Simulation summary

1. a-TiO2 (4.1 OH/nm²), tetrakis(dimethylamido)titanium adsorbed on a full inhibitor layer of butanethiol (bound by BuSH + OH* → C4H9S* + H2O; 2.7 per nm²), less one molecule per cell,, lateral cell area: 1.46 nm²: r2SCAN+rVV10 (remark: one patch of a glass that a learned potential made) minimum Ti(molecule)–S(inhibitor) distance 2.66 angstrom, shortest distance from the molecule's N to the surface's Ti 2.13 angstrom, vertical distance of the precursor's Ti above the undisturbed layer's highest heavy atom 0.5 angstrom, net Bader charge of the adsorbed molecule 0.14 e